CaSnN2 (space group R-3m), (11-20) surface, 13.2 Å film by r2SCAN => ionization energy 3.9 eV
TaW2MoP4 (space group P3m1) by PBEsol+DMFT => largest paramagnetic-state d-shell local moment at long times 0.097 μ_B, largest equal-time local magnetic moment of any d shell 1.727 μ_B
Mn13Si3 (space group Pm-3m), Fe substituting for Mn (site 2 of 4), 1 in 26 by r²SCAN+rVV10 (remark: doubtful: the run may have ended in a false, metastable or unconverged electronic or spin state) => substitution energy -0.5 eV
AgCu3Ni2Sn2 (space group R-3m), (11-20) surface plane, 10.7 Å film by BEEF-vdW => workfunction 4.7 eV
PuZn2 (space group Fd-3m), hafnium dopant on a plutonium site (HfPu), 1 in 8 by PBEsol => substitution energy 0.5 eV
Hf2PtS6 (space group C2/m) by r²SCAN+D3(BJ) (remark: doubtful) => hole effective mass (harmonic mean over directions) 0.645 m₀
ordered InP0.5Sb0.5 (space group P2_1/m) by PBEsol => volume per atom 23 Å3/atom
tetragonal CsSrCl3, (100) surface plane, 11.6 Å film by HSE06 => computed minimum direct energy gap 5.934 eV
ZrPtPd2 (space group P4/mmm) by r²SCAN+SOC => computed band gap Eg 0.0 eV
Au2Cu3Al2 (space group C2/m), (001) surface, 12.6 Å film by PBEsol => electronic DOS in a window of about ±0.2 eV centered on the Fermi energy 0.372 states/eV per atom
ZrAg5 (space group P4/mmm), (110) surface, 6.2 Å film by r2SCAN => workfunction 4.1 eV
CuF3 (space group C2/m), sheet, 2 layers by HISS => computed band gap Eg 4.6 eV
rutile TiO2 (space group P4_2/mnm), bromine dopant on an oxygen site (BrO), 12.5% Br by BLYP (remark: doubtful: the moment doesn't fit the electron count, so bands are partly filled on this k-mesh) => total magnetization of the cell 0.811 μ_B, maximum spin magnetic moment on a single atom 0.312 μ_B
NbCuAl (space group I4mm), (100) surface plane, 7.2 Å film by r2SCAN => surface energy per unit area 2.4 J/m^2
SrPd4Ag (space group F-43m), zirconium dopant on a strontium site (ZrSr), 1 in 4 by SevenNet-l3i5 (machine-learned potential) => substitution energy -0.4 eV
Rh2Pd (space group I4/mmm), (100) surface plane, 6.7 Å film by BLYP => workfunction 4.4 eV
MoRu2Al (space group P4/mmm) by PET-OMat-S (machine-learned potential) => volume per atom 14 Å3/atom
BaSc2Ni9 (space group R-3m), lutetium dopant on a scandium site (LuSc), 25% Lu by r2SCAN => electronic DOS in a window of about ±0.4 eV centered on the Fermi energy 0.875 states/eV per atom, spin polarization near EF -38.96 %, maximum spin magnetic moment on a single atom 0.380 μ_B
Pt3NiCuAl7 (space group Amm2), neutral Ni-on-Pt antisite (next to 7 Al and 1 Ni), 24-atom cell by r2SCAN => average nearest-neighbor outward relaxation at the defect site -0.089 Å, max. displacement of host atoms 0.135 Å
RbTiSe2 (space group C2/c) by SevenNet-0 (machine-learned potential) => lowest q = 0 optical phonon frequency ν_opt (minus sign if imaginary) 19.10 1/cm
Ca3Pt7Al2 (space group C2/m), neutral calcium vacancy (VCa) (20-fold site), 36-atom cell, from the pure elements by PET-OMAD-S (machine-learned potential) => E_form 2.6 eV
Sr3FeSn2O9 (space group P-3m1) by r2SCAN => electronic DOS in a window of about ±0.4 eV centered on the Fermi energy 0.092 states/eV per atom, spin polarization near EF 99.17 %, maximum spin magnetic moment on a single atom 3.416 μ_B
ZnHfN2 (space group P3m1), (11-20) surface plane, 4.8 Å film by HSE12 => ionization energy 4.9 eV
Mg3Gd (space group Fm-3m) by r2SCAN (remark: not the ground state) => computed band gap Eg 0.0 eV